SrSnN2 [I-42d] / mBEEF / reciprocal of the direction-averaged inverse hole effective mass 0.944 m_e
Sc2In2GaN5 [R3m] / DFT-HSE06 (remark: doubtful) / reciprocal of the direction-averaged inverse hole effective mass 0.449 m_e